Computed values

| Compound | System | Functional | Remark | Intrinsic coercive field from the maximum slope of the switching path, forward [MV/cm] | Ec (intrinsic, max. path slope, backward) [MV/cm] |
|---|---|---|---|---|---|
| yttrium-doped Hf₀.₅Zr₀.₅O₂ in the polar Pca2_1 phase, Y on 6.25% of cation sites with compensating V_O on 1.56% of O sites | (001) film with εxx = εyy = -2% in the film plane, one Hf₁₅Zr₁₅Y₂O₆₃ SQS supercell, all polar units switched together via the tetragonal phase | r²SCAN+rVV10 | this method missed its lab check; real films switch at far lower fields | 10.5 | 7.5 |
| wz-AlN with a cation-site Sc concentration of 25% | biaxially strained (+2%) (0001) film, single Al₃₆Sc₁₂N₄₈ SQS, coherent polarization reversal through the layered hexagonal phase | r²SCAN | the same calculation in r2SCAN+rVV10 missed its lab check; real films switch at far lower fields | 18.9 | 18.3 |